DFT results

Q: What does r2SCAN meta-GGA give for trigonal Re2V2C (space group P-3m1)?
A: The calculated bandgap energy is 0.00 eV.